First-principles data

compound; symmetry; system; functional; result
orthorhombic PrTiN2; No. 59; (102) facet; r2SCAN; surface formation energy 1.51 J/m^2
Ca2P2Se6; P21/c; -; r2SCAN; "calculated density 4.04 g/cm3; energy relative to competing phases -83 meV/atom; cohesive energy 3.67 eV atom⁻¹"